| Crystal | Symmetry | System | Method | Remark | Result | lab value |
|---|---|---|---|---|---|---|
| NbNi2Sn | Fm-3m | neutral Nb vacancy, 32-atom cell, from the pure elements | PBEsol | - | defect formation energy 0.40 eV | - |
| Hf6GeAs2 | P-62m | (10-10)-oriented surface, 12.4 Å thin film | HSE06 | doubtful: it includes the strain energy of another functional's geometry | γ_surf 1.73 J/m2 | - |
| Cu6NiCo | R3m | - | r2SCAN | - | computed band gap 0.00 eV | - |
| β-PbLi | - | Li_Pb×, 32-site supercell | r2SCAN | - | average outward movement of the atoms coordinating the defect site 0.024 Å; largest displacement magnitude among host-lattice atoms 0.092 Å | - |
| Ni | Fm-3m | v_Ni×, 27-atom supercell, referenced to the pure elements | MEAM (force field) | - | defect formation energy 1.51 eV | Ni (Fm-3m): vacancy formation energy = 1.6 eV (quenching) |
| Ga2AlFe6B6 | C2/m | - | r2SCAN | - | density of states within about 0.4 eV of the Fermi energy 0.238 states/eV per atom; spin polarisation near the Fermi level 5.05 %; largest local magnetic moment (spin contribution) 1.615 μ_B; enthalpy of mixing ΔH_mix from the Cmmm end members Fe2AlB2 and Fe2GaB2 -1.419 meV per atom | - |
| RuTaPb2O6 | R-3 | (11-20)-oriented surface, 5.6 Å thin film | PBEsol | - | largest local magnetic moment (spin contribution) 0.499 μ_B | - |
| Y4NiRu3Ga | Cm | - | r2SCAN | - | ΔHf -0.44 eV per atom | - |
| CsRb2Ag3BiSb | R3m | - | PET-MAD-S 1.6 (machine-learned potential) | - | transverse sound velocity vt of the polycrystalline aggregate 1.224 km s⁻¹; Debye temperature (elastic) 123.6 K | - |
| Pd4Te | P-421c | (110)-oriented surface, 7.6 Å thin film | MACE-MPA-0 (machine-learned potential) | - | γ_surf 0.96 J/m2 | - |
| ordered Hf0.5Zr0.5Se2I2 | P1 | - | LDA | doubtful: it includes the strain energy of another functional's geometry | enthalpy of mixing ΔH_mix from the P-1 end members ZrSe2I2 and HfSe2I2 0.055 meV per atom | - |
| corundum-type In2O3 | - | Cu_In, x_Cu = 25% | PBEsol+U | - | computed widest band gap in the vicinity of the Fermi level 0.646 eV; computed energy of the lowest unoccupied state relative to the highest occupied state 0.646 eV | undoped In2O3 (corundum type, R-3c): band gap = 3.0 eV (approximate) |